Calculated properties

| Formula | Symmetry | Case | Theory | Remark | Result |
|---|---|---|---|---|---|
| W-for-Si substitution at the (131) twin interface in TiSi2 with the C54 structure | - | 1 solute atom per 0.73 nm², axes chosen with a < b < c | PBEsol | not checked against measurements | lowest segregation energy, referenced to a substitutional site in bulk TiSi2 (negative values favour segregation) -0.83 eV |
| bare rutile GeO2(110) | - | ordered monolayer of the sulfonic acid C6H6O3S (R-SO3H → RSO3* + H*, R = phenyl, H* on a surface anion), 4.2 molecules per nm², 3 per cell | rev-vdW-DF2 | this kind of calculation missed its lab check; sensitive to the slab's thickness; not every molecule is bonded to the surface; protons moved, so the layer isn't quite the equation's product | monolayer thickness (top atom of the uncoated surface to top atom of the molecules, excluding H) 5.9 Å |
| quartz (SiO2) | P3221 | substitutional S on the O site (S_O), charge +1, C1 symmetry, atom: the defect's S, with 2 Si as neighbours | r2SCAN | - | single-atom spring constant k_max along the stiffest direction with all other atoms clamped 18.6 eV/Å²; second-largest eigenvalue of the single-atom Hessian (all other atoms frozen) 12.1 eV/Å²; self-force constant along the softest principal axis with the rest of the lattice frozen 3.10 eV/Å² |
| aqueous-phase scission of the germanium–oxygen bond in Ge(OH)3-OGe(OH)3 (a molecular model for GeO2) by HF | - | associative path, 1 extra explicit water, 1 M etchant | PBE0-D3(BJ)/SMD//B3LYP-D4 | this method missed its lab check; the change with temperature is unreliable | lg(k/s⁻¹) per bond from Eyring theory at 80 °C and c(etchant) = 1 mol/L 5.8 |
| Co2Si | Pnma | randomly placed interstitial O atoms, 6.2 per 100 lattice sites, begun with parallel moments | PBEsol | - | shortest O–O distance 3.59 Å; closest O···Si contact 1.77 Å; closest O···Co contact 1.95 Å; shortest Si–Si distance 2.76 Å; closest Si···Co contact 2.16 Å; shortest Co–Co distance 2.33 Å |
| 4H-SiC | P63mc | Mg on Si's site next to Mg on Si's site, 4H polytype, charge 0, spin 2, on the hexagonal site of Si and the quasi-cubic site of Si, about C1 symmetry, nucleus: Si with 4 C at 1.84 to 1.88 Å, 3.89 Å from the atom with the most spin | HSE06 | a state with opposed spins is lower; the ground state is unsure; the isotropic part lacks core polarization | ²⁹Si isotropic hyperfine coupling constant 13.5 MHz; silicon-29 dipolar hyperfine coupling constant (A∥ − A_iso)/2 0.25 MHz |
| amorphous Si3N4 slab bearing 4.3 NH2 and 4.3 NH per square nanometer of surface | - | etch step (*N)2(*NH)SiF + HF(g) + H2O(g) → (*N)(*NH)SiF2 + *NH + H2O(g) (HF breaking the Si-N back bond (to *N), with H2O as the proton's relay), site: Si, initial bonds: F 1.61 Å, N 1.70 Å, N 1.78 Å, N 1.82 Å, bond broken: 1.78 Å, cell area: 1.16 nm² | HSE06-D3(BJ)//r²SCAN+rVV10 | not checked against measurements; one patch of a glass that a learned potential made; one site of one small amorphous model; the surface is metastable, as it has a lower form | total binding energy of the two coadsorbed reactants relative to the free molecules and surface (negative if bound) -1.60 eV |
| OH⁻-mediated Si–N bond breaking in the Si(OH)3-NH2 cluster model of silicon nitride in water | - | extra explicit waters: 6, etchant: 1 M, mechanism: associative | r²SCAN-D4/SMD//B3LYP-D4 | this method missed its lab check; the change with temperature is unreliable; ωB97M-V's Si-N barriers are far below those from measured etch rates | lg(k/s⁻¹) per bond from Eyring theory at 80 °C and c(etchant) = 1 mol/L 6.0 |
| methyl-terminated OSG (SiCOH) with Me/Si = 1.0 (Si22C22O33H66 cell) | - | reaction Si-O + CH3OH → Si-OCH3 + H-O of one molecule with one Si-O bond, attack at the Si of one SiO3C1 unit, 1.63 Å bond taken as typical, leaving O shared by 2 Si with a bridging angle of 130° | r²SCAN+rVV10 | this method missed its lab check on reaction energies; the glass is a bond-switching model | product-state energy with the free molecule plus empty glass as the zero of energy (negative = more stable) 0.04 eV |
| a-In–Ga–Zn–O with cation ratio In:Ga:Zn = 2:1:3 | - | O atom (of a hydroxyl; neighbours Zn at 2.00 Å (which has 4 O), Zn at 2.04 Å (4 O), In at 2.46 Å (6 O); H at 0.995 Å; 1.0 Å from the defect) at interstitial H (charge +1; as a hydroxyl; nearest metals Zn at 2.5 Å, Zn at 2.5 Å, Zn at 2.6 Å, In at 2.7 Å and In at 3.2 Å) | r²SCAN with a full core hole | such values missed their lab check; a learned potential made the glass; includes a lasting rearrangement of the glass | oxygen K-edge absorption threshold shift ΔE relative to the same atom in the absence of the defect 1.87 eV; O K-edge absorption centroid shift relative to the same atom without the defect 1.17 eV |
| atomic B on the Ru(10-11) surface | - | 1.5 B atoms/nm², most stable site | rev-vdW-DF2 | - | wavenumber ν̃ of the lowest of three localised boron vibrations in a static lattice 389 cm^-1; median of the three boron vibration frequencies in the rigid-lattice approximation 564 cm^-1; B vibrational frequency (highest of three modes, frozen lattice) 568 cm^-1 |
| amorphous In-Ga-Zn oxide (In:Ga:Zn = 3:2:1) | - | O atom (bonded to 1 In, 1 Ga and 2 Zn; 3.36 Å from the defect) at an O vacancy (charge +2; the missing O was bonded to 1 In, 2 Ga and 1 Zn; nearest metals In at 2.3 Å, Zn at 2.4 Å, Ga at 2.6 Å, Ga at 2.7 Å and Ga at 3.1 Å) | r2SCAN | such values missed their lab check; a learned potential made the glass | oxygen-17 quadrupolar coupling C_Q -2.57 MHz; ηQ 0.33 |
| C-type Y2O3 | - | Ca-Ge pair (Ca_Y–Ge_Y), charge +1, spin 1/2, on the Y site with 6 O at a mean 2.28 Å and the Y site with 6 O at a mean 2.28 Å, about C1 symmetry, nucleus: Y with 6 O at 2.20 to 2.46 Å, 2.23 Å from the atom with the most spin | HSE06 | - | spin density integrated over the atom's Voronoi cell -0.013 electrons; site-projected net spin of s character (PAW sphere) -0.002 electrons; l = 1 component of the spin population in the atom's PAW sphere -0.007 electrons; d-projected spin magnetization within the atom's PAW sphere -0.015 electrons |
| SnF4(001) | - | ligand transfer F* + AlCl(CH3)2 → CH3* + AlFCl(CH3), which hands CH3 to a top Sn atom (originally bonded to 6 F), 1.65 nm² cell | r²SCAN+rVV10 | - | atomic charge of the reacting Sn atom at the transition state from Bader analysis 2.82 e; atomic charge of the reacting F atom at the transition state from Bader analysis -0.79 e; atomic charge of the reacting Al atom at the transition state from Bader analysis 2.44 e; atomic charge of the reacting C atom at the transition state from Bader analysis -0.73 e |
| unsupported ultrathin film of alpha-phase Al2O3 (corundum, R-3c) consisting of 8 cation layers parallel to (01-12) | - | 1 substitutional Y on Al sites per 97 Å² cell, cation layer 2, no adsorbates, 2×2 in-plane supercell, hkl relative to a 4.8 Å × 4.8 Å × 13.0 Å cell | r²SCAN+rVV10 | not checked against measurements | mean change on doping in the bond vectors of cation layer 7, counted from the face near the dopants 0.00 Å; mean change on doping in the bond vectors of cation layer 8, counted from the face near the dopants 0.00 Å |
| amorphous indium zinc oxide with an atomic In:Zn ratio of 1:1 | - | In atom (bonded to 5 O; to 4 O without the defect; 3.41 Å from the defect) at an O vacancy with one H 3.4 Å away (charge -1; as H on metal; the missing O was bonded to 3 In and 1 Zn; the metals nearest to the vacant site are Zn at 1.6 Å, In at 1.9 Å, In at 1.9 Å, In at 2.8 Å and In at 3.4 Å) | LAK on r²SCAN geometries | such values missed their lab check, which had only other elements; a learned potential made the glass; it may ionize in a larger cell; metals trap two of the electrons, and in HSE06 such forms are almost never as stable as charge +1 | indium-115 quadrupolar coupling C_Q -178 MHz |
| AlAs | F-43m | under a constant hydrostatic tension of 2 GPa, in tension along [100], other stresses relaxed, stress and strain counted from the hydrostatic state | r2SCAN | - | d_min(Al–As) at peak stress (neighbor pairs of the unstrained lattice) 2.74 Å; length of the longest original Al–As bond at the stress maximum 2.74 Å |
| NiSi | Pnma | O trapped at a vacancy of Si | r²SCAN+rVV10 on rescaled r²SCAN geometries | not checked against measurements | log₁₀(N_vac/N_host) for a trapped O fraction of 0.5 at T = 100 °C -15.7; log₁₀(N_vac/N_host) for a trapped O fraction of 0.5 at T = 400 °C -8.8; log₁₀(N_vac/N_host) for a trapped O fraction of 0.5 at T = 800 °C -5.5 |
| amorphous In-Zn oxide (In:Zn = 2:1) | - | O atom (bonded to 3 In and 1 Zn at 1.96 to 2.42 Å), defect-free, quenched sample 8 | HSE06 on r²SCAN geometries | such values missed their lab check; a learned potential made the glass; the sign means little, as η is near 1 | oxygen-17 quadrupolar coupling C_Q -2.69 MHz |
| (22-47) twin GB in TaN (WC prototype) | - | - | r²SCAN + Landauer transport | this method missed its lab check on pure metals' clean boundaries; a lower structure may exist; sensitive to the cell, as the crystal has few channels; may not be converged | specific resistance, ↑ spin channel only 139 fΩ m²; spin-down channel area-specific resistance 137 fΩ m² |
| supported Ru_3 cluster on a single layer of MoTe2 | - | most stable configuration found, no reaction with the surface | r²SCAN+rVV10 | this method missed its lab check; rests on an intact structure that is metastable against reacting with the surface | excess energy per atom relative to the bulk metal 3.28 eV; average binding energy per atom of the supported cluster, free-atom reference (positive = bound) 3.39 eV |
| clean AlAs(110) | - | reaction Te (adatom) + As (top layer) → Te (top layer) + As (adatom) (an adatom's exchange into the top layer), 1.36 nm² cell | r²SCAN+rVV10 | not checked against measurements | activation energy Ea 0.82 eV; reverse activation barrier Ea(rev) 0.60 eV |
| C-substituted GaAlAs2 (P-4m2, 6.25% of Ga atoms replaced, dopant density 6.8×10²⁰ cm⁻³) | - | periodically doped ordered alloy, neutral impurities, r2SCAN cell parameters from before doping, excluding SOC | LAK on r²SCAN geometries | not checked against measurements | change in VBM energy due to doping, with the host atom cores as reference -0.011 eV; band-unfolding weight of the VBM state 97 %; C character of the VBM 0.6 %; minority-minus-majority spin splitting of the valence band maximum (VBM) 0.013 eV |
| O vacancy with added H near the HfO2/GaN(0001) interface | - | 0.8 Å deep in a-HfO2 on Ga-face GaN (0001), interface 1 | HSE06 | one site in one model; includes a wider rearrangement of the stack; a lower structure may be missing; not checked against measurements | EB for H relative to H_i 4.6 Å into a-HfO2 (EF at GaN midgap, EB > 0 bound) -0.20 eV |
| F-43m AlAs host with carbon incorporated at 3.12% of the arsenic lattice positions (6.8×10²⁰ cm⁻³) | - | periodic dopants in charge state q = 0, undoped lattice parameters from r2SCAN, w/o SOC | LAK on r²SCAN geometries | the same calculation in HSE06 missed its lab check | hole optical effective mass 0.579 m_0; Drude plasma frequency 1.28 eV |
| aqueous oxidation of the Si-As bond of SiF3-AsH2 (a cluster model of arsenic-doped silicon) by HO2⁻ | - | 3 additional explicit water molecules, 1 M etchant, stepwise oxidation | LC-ωPBE-D3(BJ)/SMD//B3LYP-D4 | this method missed its lab check | G_rel of the reactant complex (RC) at 25 °C, with the infinitely separated reactants set to zero 22.0 kJ/mol; Gibbs free energy of the intermediate (adduct) relative to the separated reactants at 25 °C -48.4 kJ/mol; G_rel of TS2 (As–O formation, Si–As and O–O scission, H-transfer, 25 °C, zero at isolated reactants) 17.4 kJ/mol; G(product complex) − G(separated reactants) at 25 °C -445.7 kJ/mol |
| BN | F-43m | C-Mg pair (C_B–Mg_B), charge -1, spin 1/2, about C1 symmetry, nucleus: B with 4 N at 1.50 to 1.58 Å, 2.36 Å from the atom with the most spin | PBEsol on HSE06 geometries | this charge is never the stable one | ¹¹B Fermi contact term A_iso 22.4 MHz; b(¹¹B) (A∥ = a + 2b) 1.70 MHz; CQ(¹¹B) -0.34 MHz; spin density integrated over the atom's Voronoi cell 0.022 electrons |
| rutile TiO2 | P42/mnm | Co on Ti's site, net spin 3 μB at charge +2 and 2 μB at charge +1 | HSE06 | the same atoms are lower as another defect; one charge is never the lowest (negative U); depends on the cell's size | configuration coordinate displacement ΔQ for the +2/+1 transition 4.43 amu^½ Å; max. atomic displacement, +2/+1 0.23 Å |
| Si0.5Ge0.5(100), with OH on each dimer's Si and H on its Ge, on alternate sides of the row | - | reaction O-H* + Ti(NMe2)4 → O-Ti(NMe2)3* + HNMe2 (first ligand exchange), 1.22 nm² cell | RPBE//r²SCAN+rVV10 | not checked against measurements; one random arrangement of the alloy | energy of adsorption before reaction, with negative values for bound states 0.36 eV; reaction energy with both reactants and products at infinite separation -0.72 eV; energy of reaction from isolated reactants to adsorbed products, before any product desorbs 0.06 eV; ΔE_des of the gaseous product -0.78 eV |
| gaseous Ta(CH3O)2(CH3)Cl2 | - | - | ωB97X-D3(BJ) | - | molecular dipole moment 1.56 D |
| W-for-Ga substitution with extra H near the interface of a-SiO2 capping a-InGaZnO4 (model 2) | - | 6.8 Å deep in a-InGaZnO4, measured from interface 1 | HISS | one site in one model; includes a wider rearrangement of the stack; an unsure charge correction; not checked against measurements | passivation reaction energy referenced to H2 molecules, with the Fermi level at mid-gap of amorphous InGaZnO4 (negative = exothermic) -1.74 eV |
| N substituting for O, with H added, near the a-HfO2/a-In2O3 interface | - | 2.3 Å deep in a-In2O3, measured from interface 1 | HISS | one site in one model; a metastable level in HSE06; the glass itself may hold the carrier; the passivant doesn't stay bonded at the defect; its depth differs with its charge; the same calculation in HSE06 missed its lab check | thermodynamic transition level ε(+1/0) relative to the valence band maximum of amorphous In2O3 2.14 eV |